Simulation summary

[HSE06+D3] Bi2Se3 [C2/m]: magnetic moment = 0.00 μB/atom
[HSE] Li2LaGaS4 [I-42m, #121]: magnetic moment = 0.00 μB/atom